Calculated properties

According to r2SCAN, Bi incorporated on the S sublattice (site 1 of 4) in ordered W0.75Mo0.25S2 (P-6m2) (sublattice concentration 1/24) (remark: doubtful) has a net spin magnetic moment per cell of 0.981 μ_B.
At the PBE+D4 level, a neutral N vacancy (next to 1 Al) in In2GaAlN4 (Pm) (32-atom cell) (remark: doubtful) shows a net spin magnetic moment per cell of 0.296 μ_B and a highest spin moment of any atom of 0.084 μ_B.
According to PBEsol, a neutral native N interstitial in magnesium germanium nitride (R3m) (cell size N_atoms = 28) has a net spin magnetic moment per cell of 1 μ_B and a highest spin moment of any atom of 0.258 μ_B.
At the PBE+D3(BJ) level, As incorporated on the Se sublattice (site 2 of 2) in ordered InTe0.25Se0.5S0.25 (P3m1) (25% As doping) (remark: doubtful) shows a net spin magnetic moment per cell of 0.137 μ_B and a highest spin moment of any atom of 0.027 μ_B.
According to PBEsol, a neutral N vacancy (site 1 of 8) in GeSi2N4 (Pm) (cell size N_atoms = 28) (remark: doubtful: the moment doesn't fit the electron count, so bands are partly filled on this k-mesh) has a net spin magnetic moment per cell of 0.595 μ_B and a highest spin moment of any atom of 0.211 μ_B.
At the revPBE level, C incorporated on the N sublattice (next to 1 Ge and 2 Si) in ordered Ge1.5Si1.5N4 (P-6) (sublattice concentration 1/24) shows a net spin magnetic moment per cell of 1 μ_B and a highest spin moment of any atom of 0.732 μ_B.
At the HSE06 level, Ge incorporated on the Al sublattice in ordered In0.5Al0.25Ga0.25S0.25Se0.75 (P3m1) (sublattice concentration 1/4) (remark: doubtful) shows a net spin magnetic moment per cell of 0.500 μ_B and a highest spin moment of any atom of 0.090 μ_B.
According to PBEsol, a neutral interstitial Li atom in nickel(II) oxide (R-3m) (cell size N_atoms = 28) (remark: doubtful: the moment doesn't fit the electron count, so bands are partly filled on this k-mesh) has a net spin magnetic moment per cell of 0.813 μ_B and a highest spin moment of any atom of 1.243 μ_B.
According to LDA, a neutral F vacancy in CdPtF6 (R-3) (32-atom cell) has a net spin magnetic moment per cell of 1 μ_B and a highest spin moment of any atom of 0.683 μ_B.
According to LDA, a neutral Ge vacancy (site 4 of 5) in GeC (R3m) (30-atom cell) (remark: doubtful: the moment doesn't fit the electron count, so bands are partly filled on this k-mesh) has a net spin magnetic moment per cell of 1.686 μ_B and a highest spin moment of any atom of 0.656 μ_B.
According to HSE06, Ga incorporated on the Zn sublattice (site 3 of 3) in ordered Mg0.5Zn0.5O (P3m1) (16.7% Ga doping) (remark: doubtful) has a net spin magnetic moment per cell of 0.279 μ_B and a highest spin moment of any atom of 0.092 μ_B.
At the PBEsol+U level, N substituting for O (site 2 of 2) in ScCu2InO4 (P-3m1) (25% N) (remark: doubtful) shows a net spin magnetic moment per cell of 1 μ_B and a highest spin moment of any atom of 0.572 μ_B.
According to r2SCAN, N incorporated on the O sublattice (site 3 of 4) in bronze-phase titania (3.12% N doping) has a net spin magnetic moment per cell of 1 μ_B and a highest spin moment of any atom of 0.585 μ_B.
According to LDA, a neutral F interstitial in ZnZrF6 (Fm-3m) (32-atom cell) has a net spin magnetic moment per cell of 1 μ_B and a highest spin moment of any atom of 0.473 μ_B.
According to PBEsol, a neutral Al interstitial in Ga2AlN3 (Cm) (36-atom cell) has a net spin magnetic moment per cell of 0.999 μ_B and a highest spin moment of any atom of 0.210 μ_B.
According to r2SCAN, a neutral N vacancy (site 1 of 2) in beta-Si3N4 (P63/m) (42-atom cell) has a net spin magnetic moment per cell of 1 μ_B and a highest spin moment of any atom of 0.052 μ_B.
At the PBEsol level, a neutral native Ti interstitial in BTO (C2221) (cell size N_atoms = 30) (remark: doubtful: the moment doesn't fit the electron count, so bands are partly filled on this k-mesh) shows a net spin magnetic moment per cell of 0.883 μ_B and a highest spin moment of any atom of 0.350 μ_B.
At the HSE06 level, a neutral Bi vacancy in Na3BiSe4 (I-43m) (32-atom cell) (remark: doubtful) shows a net spin magnetic moment per cell of 0.498 μ_B and a highest spin moment of any atom of 0.048 μ_B.
According to PBEsol, Te incorporated on the Se sublattice in manganese(II) selenide (R-3m) (sublattice concentration 1/14) has a net spin magnetic moment per cell of 0.000 μ_B and a highest spin moment of any atom of 3.974 μ_B.
At the HSE06 level, the neutral vacancy in silicon-I (cell size N_atoms = 54) shows a net spin magnetic moment per cell of 2 μ_B and a highest spin moment of any atom of 0.157 μ_B.
At the PBEsol level, As incorporated on the Si sublattice (next to 5 Co and 3 Fe) in Co3Fe3Si2 (R3m) (25% As doping) shows a net spin magnetic moment per cell of 21.3 μ_B and a highest spin moment of any atom of 2.697 μ_B.
According to r2SCAN, P substituting for S in MgCdSSe (R3m) (1 in 7) has a net spin magnetic moment per cell of 1 μ_B and a highest spin moment of any atom of 0.294 μ_B.
At the HSEsol level, O incorporated on the N sublattice (site 1 of 6) in In2Al3YN6 (P3m1) (sublattice concentration 1/24) (remark: doubtful) shows a net spin magnetic moment per cell of 0.500 μ_B and a highest spin moment of any atom of 0.033 μ_B.
At the r2SCAN+rVV10 level, Zn incorporated on the B sublattice (site 1 of 2) in boron nitride (P3m1) (doped at 1 in 18, biaxially strained by +1% in the (0001) plane) shows a net spin magnetic moment per cell of 1 μ_B and a highest spin moment of any atom of 0.192 μ_B.